Calculated properties

With r2SCAN+rVV10//rev-vdW-DF2, we obtain for the reaction BCl* + H* → HCl* + B* on Ni(111) (remark: not checked against measurements) a reaction energy (each species adsorbed separately) of 2.17 eV.
Calculations on C2H6* → 2 CH3* on Al/Sc-terminated Al3Sc(111) with r2SCAN+rVV10//rev-vdW-DF2 (remark: not checked against measurements) yield a reaction energy (each species adsorbed separately) of 0.06 eV.
Calculations on CH3C* → CH2C* + H* on Cu(111) with rev-vdW-DF2 (remark: not checked against measurements) yield a reaction energy (each species adsorbed separately) of 0.29 eV.
With RPBE//rev-vdW-DF2, we obtain for the reaction Ni(iPr-amd)* + H* → Ni* + HiPr-amd* on Al/Ni-terminated NiAl(110) (HiPr-amd: N,N'-diisopropylacetamidine, iPr-amd: N,N'-diisopropylacetamidinate) (remark: this method puts whole depositions too far uphill) a reaction energy (each species adsorbed separately) of 0.24 eV.
With RPBE//rev-vdW-DF2, we obtain for CCHCHCHCHC_ad → 2 CHCHC_ad on Ir(111) (remark: not checked against measurements) a reaction energy (each species adsorbed separately) of 0.53 eV.
Calculations on the reaction SiBr2CH3* → SiBrCH3* + Br* on Si-terminated Mo3Si(110) with optB88-vdW//rev-vdW-DF2 (remark: not checked against measurements) yield a reaction energy (each species adsorbed separately) of 0.02 eV.
With RPBE//rev-vdW-DF2, we obtain for the elementary step acac* → CH3C(O)CHC(CH2)O* + H* on CoSi(100) terminated by both Co and Si (acac: acetylacetonate) (remark: not checked against measurements) a reaction energy (each species adsorbed separately) of 0.13 eV.
Calculations on Br atom transfer from adsorbed SiBrI to the Si-terminated NbSi2(10-12) surface, leaving SiI* with r2SCAN+rVV10//rev-vdW-DF2 (remark: not checked against measurements; a pose with a barely broken bond is lower) yield a reaction energy (each species adsorbed separately) of -1.03 eV.
Calculations on Co(NO)(a) → Co(a) + NO(a) on the CoSi2(111) surface terminated by Si with optB88-vdW//rev-vdW-DF2 (remark: this method puts whole depositions too far uphill) yield a reaction energy (each species adsorbed separately) of 1.01 eV.
With RPBE//rev-vdW-DF2, we obtain for the reaction Ti(C6H6)2* → Ti(cyclo[CCHCHCHCHCH])(C6H6)* + H* on Si-terminated C54-TiSi2(111) precovered with 15.4 Si per nm² (1.82 nm² cell) (remark: this method puts whole depositions too far uphill; the surface itself rearranges; the layer rearranges into a lower form than its reference; the layer is metastable) a reaction energy (each species adsorbed separately) of -0.77 eV.
Calculations on the etch step (*Si)(*SiH)2SiH + Cl2(g) → (*Si)(*SiH)2SiCl + HCl(g) (Cl2 replacing H) on (110)-oriented silicon in which every top surface atom carries one H atom (periodic slab with a lateral area of 1.25 nm²) with rev-vdW-DF2//r2SCAN+rVV10 (remark: not checked against measurements) yield a reaction energy (from the separated reactants to the separated products) of -2.57 eV.
With r2SCAN+rVV10, we obtain for the reaction GaMe3 → GaMe2* + Me* (GaMe3 = trimethylgallium) at a full inhibitor layer of butanethiol (bound by BuSH → C4H9S* + ½ H2; 5.9 per nm²), less one molecule per cell, on bare Mo(110) surface (lateral cell area: 1.54 nm²) (remark: not checked against measurements) a reaction energy (from the separated reactants to the adsorbed products) of -0.71 eV.
With optB88-vdW//rev-vdW-DF2, we obtain for the elementary step Ru(CH3C(CH2)C(CH2)CH2)(ads) → Ru(ads) + CH3C(CH2)C(CH2)CH2(ads) on the Ru(10-15) surface (remark: this method puts whole depositions too far uphill) a reaction energy (each species adsorbed separately) of 0.23 eV.
With optB88-vdW//rev-vdW-DF2, we obtain for the reaction HCl* → Cl* + H* on Si-terminated tetragonal MoSi2(112) precovered with 3.2 Cl per nm² (1.24 nm² cell) (remark: not checked against measurements) a reaction energy (each species adsorbed separately) of -1.21 eV.
With r2SCAN+rVV10//rev-vdW-DF2, we obtain for the reaction Ni(Cp)* → Ni* + (Cp)* on Ni/Si-terminated NiSi(111) (remark: this method puts whole depositions too far uphill) a reaction energy (each species adsorbed separately) of -0.38 eV.
Calculations on CH2CCH* → CH2C* + CH* on Al-terminated θ-CuAl2(001) with r2SCAN+rVV10//rev-vdW-DF2 (remark: not checked against measurements) yield a reaction energy (each species adsorbed separately) of 0.00 eV.